Computed values

an isolated pair of neutral Ca and Se atoms, lowest electronic state found, relative to the separate atoms by scalar-relativistic r²SCAN (remark: not checked against measurements) => interaction energy ΔE_int at 2 Å -1.713 eV, interaction energy ΔE_int at 2.2 Å -3.299 eV
exchange reaction WF6(g) + BH3(g) → WHF5(g) + BH2F(g) by transition-state theory with Eckart tunneling on PW6B95-D3(BJ)//ωB97X-D3(BJ) (ωB97X-V for some structures) (remark: not checked against measurements) => log₁₀ of the rate coefficient in cm³ molecule⁻¹ s⁻¹ at 100 °C in the high-pressure limit -16.5, log₁₀ of the rate coefficient in cm³ molecule⁻¹ s⁻¹ at 200 °C in the high-pressure limit -15.6, log₁₀ of the rate coefficient in cm³ molecule⁻¹ s⁻¹ at 300 °C in the high-pressure limit -15.0, log₁₀ of the rate coefficient in cm³ molecule⁻¹ s⁻¹ at 400 °C in the high-pressure limit -14.6
zinc-blende AlAs (F-43m), Co on Al's site, charge -1, 3 unpaired electrons, no free-carrier scattering by HSE06 (partly with r²SCAN force constants) + T-matrix and Boltzmann transport (remark: the same calculation in r2SCAN missed its lab check on dopants that give free carriers; the defect's scattering is probably a little low; leaves out scattering by the defect's spin or reorientation) => defect concentration nd that lowers κL by 10% at 300 K 1.1e+19 cm^-3, defect concentration nd that lowers κL by 50% at 300 K 1.5e+20 cm^-3
β-Si3N4(0001) with 6.0 NH2 and 6.0 NH per nm², intact adsorbed hexafluoroacetylacetone (enol), coverage 0.67 per nm² by r²SCAN on r²SCAN+rVV10 geometries (remark: at best metastable, as a reacted form is lower) => adsorption-induced vacuum level shift ΔE_vac (relative to the surface without adsorbate) 1.58 eV
hexagonal La2O3 (P-3m1), Ag on La's site, in the growth that favours it most, with chemical potentials relative to the elements of 0 eV for Ag and -7.53 eV for La by r²SCAN with HSE06 band edges (remark: not checked against measurements) => energy of formation for net charge +2 with the electron chemical potential at the VBM -0.23 eV, energy of formation for net charge +1 with the electron chemical potential at the VBM 1.47 eV, energy of formation for net charge 0 with the electron chemical potential at the VBM 2.15 eV, energy of formation for net charge -1 with the electron chemical potential at the VBM 4.07 eV, energy of formation for net charge -2 with the electron chemical potential at the VBM 5.72 eV, energy of formation for net charge -3 with the electron chemical potential at the VBM 10.74 eV
greenockite (CdS), Li_Cd defect by HSE06 (remark: not checked against measurements) => transition level ε(+/−) measured from the VBM 0.38 eV, transition level ε(+/−) measured down from the CBM 1.85 eV
exchange reaction WF6(g) + BCl3(g) → WClF5(g) + BCl2F(g) by ωB97X-D3(BJ) => d(W–Cl) of the new bond in the first product 2.26 Å, Mayer bond order of the new W-Cl bond in the first product 1.21, Hirshfeld partial charge on the W atom of the first product 0.91 e, d(B–F) of the new bond in the second product 1.32 Å, B-F Mayer BO (bond formed, product 2) 1.27, Hirshfeld charge of the boron atom in the second product 0.25 e
product complex of the gas-phase protolysis CoCp2 + N2H4 → Co(NH2NH)Cp + CpH, 2S+1 = 2 by ωB97M-V//ωB97X-D3(BJ) (remark: not checked against measurements) => ΔH_298 with respect to the isolated reactants 73.9 kJ/mol
near-interface regular Si–O bond, a-ZrO2 on a-SiO2, 1.4 Å into the amorphous SiO2 from interface 1, total charge 0, reaction: Si-O + H2 → Si-H + H-O by HSE06 (remark: one path at one site in one model; the products have a lower arrangement; not checked against measurements) => reverse activation energy 1.09 eV, energy change of the reaction (products minus reactants) 2.90 eV
a free-standing (110) film of 6 cation layers cut from tetragonal (P42/nmc) Hf0.5Zr0.5O2, indexed on a 3.6 × 3.6 × 5.2 Å cell, Hf and Zr in alternate planes, with 2 × (O replaced by NH) on each face per 26 Å² cell by one-shot HSE06 on r²SCAN+rVV10 orbitals and geometries (remark: not checked against measurements; it may have no barrier to the lower form; only metastable) => γ_surf (mean of both faces, relative to the crystal and free NH3 and H2O at 0 K) 2.79 J m⁻², E − E_ref (ref.: bulk monoclinic P21/c with isolated NH3 and H2O at 0 K) 887.0 meV per cation, substitution energy relative to the clean slab, per O replaced by NH, with NH3 as reactant and H2O as by-product (negative if exothermic) 0.800 eV
the aqueous cleavage of the Si-O bond of Si(OSiH3)2(OH)-OSiH3 (a cluster model of SiO2) by acetic acid, 3 further explicit waters, etchant at 1 mol/L, associative path by ωB97M-V/C-PCM//B3LYP-D4 (remark: this method missed its lab check; the change with temperature is unreliable) => log₁₀(k_TST/s⁻¹) per bond (80 °C, [etchant] = 1 M) -2.2
a single Rh adatom on Rh(111) with Pb in a quarter of its top layer by r²SCAN+rVV10 (remark: this method missed its lab check on metal adatoms; the slab's magnetism may be an artefact; the added element's arrangement is assumed) => ΔE_ads from the free atom (negative = exothermic) -4.007 eV
beta-Ga2O3, Ga_i defect, charge +2, spin 1/2, about Cs symmetry, nucleus: O with 3 Ga at 1.85 to 1.98 Å, 2.94 Å from the atom with the most spin, mean of 2 alike by r²SCAN on HSE06 geometries (remark: this charge is never the stable one; in a test radical the isotropic part was over 25% off the all-electron value) => isotropic hyperfine parameter a for ¹⁷O -89.0 MHz, axial component of the ¹⁷O hyperfine tensor, (A∥ − A_iso)/2 -13.0 MHz
0.5 ML O(3-fold hollow)/Mo(110)-(2×1), N atom (bonded to 3 H, and to Mo of the surface) of intact adsorbed NH3, adsorbed at an areal density of 0.89/nm² by r²SCAN on r²SCAN+rVV10 geometries => Bader effective charge of nitrogen in the ground state -1.25 e, net Bader charge of the core-ionized nitrogen atom, core-hole charge included -1.36 e, Bader electron gain ΔN of the adsorbate in response to core ionization (overestimates the transferred charge) 0.34
clean copper (111) surface, reaction Hf(NMe2)4 → C8H23HfN4* + H* (by C-H scission; Hf(NMe2)4 = tetrakis(dimethylamido)hafnium) at a full inhibitor layer of diethyl sulfide (bound by Et2S → C4H9S* + ½ H2; 2.7 per nm²), in-plane cell area 1.48 nm² by r²SCAN+rVV10 (remark: the inhibitors move aside, over an unknown barrier) => atoms-in-molecules (AIM) charge of the reacting Cu atom at the transition state 0.06 e, atoms-in-molecules (AIM) charge of the reacting C atom at the transition state 0.53 e, atoms-in-molecules (AIM) charge of the reacting H atom at the transition state -0.26 e
wurtzite AlN with Zn on 12.5% of the cation sites and compensating vacancies on 4.17% of the N sites, zero stress, one Al42Zn6N46 special quasirandom structure (SQS) by r²SCAN => c-axis longitudinal speed of sound under open-circuit conditions 10.07 km s⁻¹
bare RuAl(110) surface, surface Ru atom (bonded to 6 Al and 4 Ru, and to Si and Cl of the adsorbate; 0.2 Å above the adsorbate-free surface's top heavy atom; one of 2 alike) beside reacted SiMeCl3 (split into CH3Si (on Al and Ru) and 3 × Cl (on Al and Ru)), adsorbed at an areal density of 1.00/nm² by PBEsol ΔSCF on r²SCAN+rVV10 geometries (remark: its lab check passed, but had no case like this; other products may be lower) => Ru 3d5/2 binding energy shift relative to the substrate peak 0.41 eV
rutile TiO2 supercell (8 formula units) containing 2 interstitial H plus 2 Ga substituting for Ti, stress-free P1 phase, most stable arrangement tested, ideal rutile frame with a ≤ b, single-domain state at fixed strain and 0 K by PBEsol (remark: the same calculation in r2SCAN+rVV10 missed its lab check; undoped rutile TiO2 comes out much too soft) => large-signal permittivity along c over ±1 MV/cm 98.0, ΔPc at 1 MV/cm (E ∥ c, stiffer sense) 8.45 μC/cm2, charged energy density at 1 MV/cm along c, in the less polarisable sense 4.13 J/cm³, polarization change ΔP from 0 to 1 MV/cm along the softer of the ±c directions 8.74 μC/cm2, c-axis energy storage density (ESD) at 1 MV/cm for the softer polarity 4.32 J/cm³
Pca2_1 ZrO2 (111) slab in vacuum (5 cation layers), polar axis: c, cell area: 46 Å², adsorbed H2O: 1 per face, H⁺ moved from positive to negative face: 1 by r²SCAN+rVV10 (remark: not checked against measurements; sensitive to the arrangement of H; the k-mesh can miss a band edge) => ionization energy at the positive polar face 6.52 eV, IE of the P⁻ face 6.50 eV, electron affinity (EA) on the face with positive polarisation charge 2.43 eV, electron affinity (negative polarization face) 2.41 eV, calculated band-gap energy (counting any surface states) 4.09 eV
hydrolytic cleavage of the silicon–oxygen bond of the SiO2 model compound Si(OH)2F-OSiH3 by H3O⁺ in aqueous acid, no further explicit waters, etchant at 1 mol/L, associative path by B3LYP-D4/C-PCM (remark: this method missed its lab check; with so few waters the separated reactants lie too high, so the etchant seems too reactive) => Gibbs free energy rise ΔG (25 °C, between the two barrier-defining points of ωB97M-V) 90.4 kJ/mol
amorphous In-Ga-Zn oxide (In:Ga:Zn = 1:3:6), Ga atom (bonded to 4 O; 3.28 Å from the defect) at interstitial H (charge -1; as a hydroxyl; nearest metals Zn at 2.5 Å, Zn at 2.6 Å, In at 2.7 Å, Ga at 3.0 Å and Zn at 3.0 Å) by HSE06 on r²SCAN geometries (remark: such values missed their lab check; a learned potential made the glass; it may ionize in a larger cell; metals trap two of the electrons, and in HSE06 such forms are almost never as stable as charge +1; includes a lasting rearrangement of the glass) => quadrupole interaction constant C_Q of the ⁷¹Ga nucleus 19.9 MHz
ZnInGaO4 (R3m), Ca_Ga defect, ordered cell, q = -1, no phonon-electron scattering, isotropic average by r²SCAN + T-matrix and Boltzmann transport (remark: this method missed its lab check on dopants that give free carriers; the defect's scattering is probably a little low; the real, disordered material conducts heat much less well) => lattice contribution to the thermal conductivity at 300 K with 1 × 10¹⁷ defects per cm³ 24.8 W m-1 K-1, kL (300 K, defect conc. 1e18 cm⁻³) 24.7 W m-1 K-1, phonon contribution to the thermal conductivity at 300 K with 1 × 10¹⁹ defects per cm³ 24.4 W m-1 K-1, 300 K lattice thermal conductivity at a defect density of 1E20 cm-3 22.1 W m-1 K-1, phonon thermal conductivity at 300 K and a defect density of 1 × 10²¹ cm⁻³ 15.1 W m-1 K-1
fragmentation of adsorbed SiHOH into OH and SiH adspecies on Si-terminated Mo3Si(110) by rev-vdW-DF2 (remark: not checked against measurements) => surface reaction energy ΔE, each adsorbate in its own cell 0.27 eV
Pd (Fm-3m), H trapped at a vacancy, H next to 3 Pd, including the vacancy's formation, H taken from H2 gas by RPBE on rescaled r²SCAN geometries (remark: not checked against measurements; run without spin, though r2SCAN would give the crystal moments) => solution energy E_sol excluding zero-point energy 0.89 eV, ΔE_sol (with r2SCAN ZPE correction) 0.93 eV
ZnO (P6_3mc), Cu occupying an interstitial site at the (11-20)-plane prismatic SF, R = 1/2[1-101], q = +1 by r²SCAN (remark: not checked against measurements) => defect–fault interaction energy at the energetically preferred fault site, negative if attractive -1.526 eV
the Σ41 (443)[1-10] symmetric tilt grain boundary in fcc Ir by PBEsol + spin-orbit coupling + Landauer transport (remark: the same calculation in r2SCAN missed its lab check; a lower structure may exist) => Sharvin-corrected specific resistance 0.560 fΩ m², electron reflection coefficient R (mean) 50.6 %, conductance per area from the Landauer formula 0.9039 ×10¹⁵ S/m²
HfO2/SiO2 gate stack on Si0.75Ge0.25(001) biaxially strained to Si, Si atom (bonded to 1 H at 1.50 Å, 2 O at 1.63 to 1.64 Å and 1 Ge at 2.43 Å; bonded to the added H; 0.4 Å into the amorphous SiO2 from the Si0.75Ge0.25/SiO2 interface at the channel's upper face) at interstitial H (charge -1; 1.4 Å into the amorphous SiO2 from the Si0.75Ge0.25/SiO2 interface at the channel's upper face) in a stack by PBEsol ΔSCF on HSE06 geometries (remark: atoms' shifts narrowly missed their lab check; one small model of the interface; the alloy is an ordered stand-in; the frozen core made Si's shifts 12% too large in test molecules) => Si 2p BE shift vs. the same atom without the defect -0.28 eV, initial-state component of the Si 2p CLS vs. the same atom in the defect-free cell -0.50 eV, final-state component of the Si 2p CLS vs. the same atom in the defect-free cell 0.22 eV
a-Zn2SiO4, reaction Si-O + H2O → Si-OH + H-O of one molecule with one Si-O bond, for cleavage of one typical Si–O bond of length 1.66 Å, Si center bound to 4 O, departing O bound to 2 Si and 1 Zn, angles at O of 120° and 121° to the bond by r²SCAN on r²SCAN+rVV10 geometries (remark: not checked against measurements; a learned potential made the glass; other bonds change too; the search is unsure in glasses with a metal; includes a lasting rearrangement of the glass) => pre-reaction complex (PRC) formation energy from the free gas molecule and the empty glass host 0.12 eV
structure with 4 atomic layers of rocksalt ZrN (001) sandwiched between hcp ruthenium (0001) leads, lowest layer named first, shared in-plane supercell holding 5:3:5 surface cells, peak strain 1.4%, angle between close-packed rows across the lower interface 14°, across the upper 14° by RPBE (remark: the same calculation in r2SCAN missed its lab check; an idealized interface) => Wa of the upper Ru/ZrN interface 1.70 J m⁻²
TaC (Fm-3m), vacancy-assisted Ru migration, C-site substitutional–vacancy pair, vacancy also on the C site by PBEsol on r²SCAN geometries (remark: the same calculation in r2SCAN missed its lab check) => extrinsic diffusion activation energy (fixed vacancy concentration) 2.61 eV
Ta2Si (I4/mcm) by r²SCAN + defect scattering theory (remark: not checked against measurements; this defect holds the excess only above a site fraction of about 5e-21 at 400 °C; spin-orbit coupling would change it) => ρ0 per at.% excess Si (dilute limit, Si_Ta antisites) 32.9 μΩ cm
H loss from cyclo[CH2CH2CH2CH2CH2]* to the surface, giving cyclo[CH2CH2CH2CH2CH]* + H*, on Ni(111) by harmonic transition-state theory on optB88-vdW//rev-vdW-DF2 (remark: the same calculation in rev-vdW-DF2 missed its lab check on barriers) => log₁₀ of the forward rate constant kf (s⁻¹) at 200 °C 4.8, log₁₀ of the forward rate constant kf (s⁻¹) at 300 °C 6.1, log₁₀ of the forward rate constant kf (s⁻¹) at 400 °C 7.0, log10 of the reverse rate constant in s⁻¹ at 300 °C, per site at unit coverages 9.4, log10 γ at 300 °C, γ = reaction probability per gas-surface collision -4.3